compound  symmetry  functional  incompressibility [GPa]
V₅Tl  Cmmm, No. 65  PET-MAD-S 1.6 (machine-learned potential)  154